| compound | space group | case | theory | average distance from each atom to its closest neighbor [Å] | min. K–1NN distance [Å] | maximum first-shell K–neighbour separation r_max [Å] |
|---|---|---|---|---|---|---|
| tetragonal K2PtH4 | I4/mmm, No. 139 | -2.4% axial strain along [100] at fixed cross-section | PBEsol | 1.974 | 2.781 | 2.794 |